Benchmark for CoBr2·6H2O (C2/m)

### Formation energy
| source | value | notes |
|---|---|---|
| r2SCAN+U+rVV10 | -1.049 eV/atom | calculated |
| experiment | -482.8 kcal/mol for CoBr2(H2O)6, or -0.997 eV/atom | formation enthalpy, 298 K |
| experiment | -2020 kJ/mol for CoBr2(H2O)6, or -0.9969 eV/atom | formation enthalpy, 298 K |
| experiment | -485.1 kcal/mol for CoBr2(H2O)6, or -1.002 eV/atom | formation enthalpy, 298 K |

### Density
| source | value | notes |
|---|---|---|
| r2SCAN+U+rVV10 | 2.57 g/cm³ | calculated |
| experiment | 2460 kg/m³, or 2.46 g/cm³ | 298 K |
| experiment | 2.5 g/cm³ | - |

### Néel temperature
| source | value | notes |
|---|---|---|
| r2SCAN+U+rVV10 | 4.5 K | calculated |
| experiment | 3.14 K | - |